When one Mg atom on free-standing monolayer h-BN with a six-atom hole (one ring) whose 6 rim atoms each carry one H (where it lands, in a periodic sheet of 72 atoms) is calculated with HSE06+rVV10 on r2SCAN+rVV10 geometries, the highest occupied molecular orbital (HOMO) energy with respect to the vacuum on the atom's side of the sheet is -5.02 eV and the E_LUMO − E_vac (atom side) is -1.40 eV.
We ran r2SCAN+rVV10 on isolated Li atom on substrate-free 1H-MoSe₂ single layer with a through-thickness Se divacancy, one Se atom missing from each face at the same lateral site (relaxed adsorbed position, 79 atoms per periodic cell of the sheet) and found that its highest occupied molecular orbital (HOMO) energy with respect to the vacuum on the atom's side of the sheet is -4.70 eV and its E_LUMO − E_vac (atom side) is -4.10 eV.